Formula & Space group & Method & Remark & ΔE$_{mix}$ vs. P213 NaO$_3$Br and P213 NaO$_3$I [meV atom⁻¹] \\
\hline
Na$_4$O$_{12}$IBr$_3$ & R3 & DFT (r2SCAN) & doubtful: it includes the strain energy of another functional's geometry & 3.297 \\